Computed values

crystal & case & functional & remark & result \\
\hline
the gas-phase dissociative electron attachment e⁻ + Al(OEt)3 → Al(OEt)2⁻ + OEt & - & ωB97M-V//ωB97X-D3(BJ) & not checked against measurements; a structure keeps a stray imaginary mode & thermochemical threshold at 0 K 3.30 eV \\
defect complex V_O + 2 H near the heterointerface of an amorphous Al$_2$O$_3$ film on amorphous InGaZnO$_4$ & 0.7 angstroms inside the InGaZnO$_4$ (amorphous) from interface 2 & DFT-r2SCAN & one site in one model; a lower structure may be missing; the passivant doesn't stay bonded at the defect; an unsure charge correction; its depth differs with its charge; not checked against measurements & −ΔE for the capture of 2 free H atoms, E$_F$ at the VBM of a-InGaZnO$_4$ 9.56 eV; energy released on binding 2 free H atoms, for E$_F$ at mid-gap of amorphous InGaZnO$_4$ 8.05 eV; E$_b$ relative to 2 free H atoms (positive if bound), E$_F$ at the CBM of a-InGaZnO$_4$ 6.54 eV \\